DFT results

In the lab, InCuS2 (roquesite, I-42d) shows a Debye temperature of 273 K (extrapolated to 0 K).
Task: estimate the PBEsol result for CuAu-ordered InCuS2 [P-4m2].
Answer: elastic Debye temperature 284.9 K

Task: estimate the PBEsol result for CaSn₂Te₃ [P-3m1].
Answer: elastic Debye temperature 223.6 K

Q: What does PBEsol give for Sr₃MoO₆ [C2/m]?
A: The elastic Debye temperature is 355.7 K.

Q: What does PET-OMAD-S (machine-learned potential) give for ordered InP₀.₈Sb₀.₂ [Cm]?
A: The elastic Debye temperature is 257.0 K.